Calculated properties

formula	space group	case	theory	result
Sr2ScTaO6	P4/mmm	-	MACE-MPA-0 (machine-learned potential)	lowest zone-center optical phonon frequency (negative if imaginary) -87.78 1/cm
NbSi6W2	Fmmm	+1% strain applied along the [001] axis	PBEsol	atomic volume 13.8 Å³ per atom